In the lab, unstrained GeTe (rhombohedral, R3m) shows a highest zone-centre phonon of 123 cm⁻¹ (A1 mode, Raman). PET-OMAD-S (machine-learned potential) predicts that α-GeTe (space group R3m) (biaxially strained by -2.4% in the (101̄0) plane, cell otherwise fixed) (remark: without LO-TO splitting) has a highest-frequency Γ mode without LO–TO splitting of 77 cm^-1.